compound & space group & theory & computed minimum direct band gap [eV] & computed E$_{g}$ (with SOC) [eV] & expt. \\
\hline
monoclinic Te$_{3}$Se$_{3}$ & Cm & DFT-HSE06 & 1.26 & 0.52 & Se0.5Te0.5 (alloy, P3121): optical gap = 0.75 eV (approximate, nominal composition, optical absorption) \\